Simulation summary

Formula & System & Theory & Remark & Mean ΔE$_r$ per molecule [eV] & Adsorption reaction energy of the weakest-bound molecule in the layer (negative = exothermic) [eV] \\
\hline
amorphous SiO$_2$ with 4.1 OH per 100 Å² of surface & full inhibitor layer of (3-aminopropyl)triethoxysilane (bound by APTES + H* → SiC7H18NO2* + C2H6O), grafting density 1.4 molecules/nm², 1.45 nm² simulation cell & rev-vdW-DF2//r²SCAN+rVV10 & r2SCAN+rVV10 missed its lab check on layers' densities and losses; one patch of a glass that a learned potential made; the slab has a lower form & -1.26 & -1.23 \\
pristine Cu(111) & full inhibitor layer of butylphosphonic acid (bound by BuPO3H2 → PC4H10O3* + ½ H2), grafting density 5.4 molecules/nm², 1.48 nm² simulation cell & r²SCAN+rVV10 & this method missed its lab check on layers' densities and losses & -1.73 & -1.76 \\